Calculated properties

crystal & space group & functional & computed bandgap energy [eV] \\
\hline
Al6Ga2Te2Se3S3 & P3m1 & PBE+D3(BJ) & 0.8 \\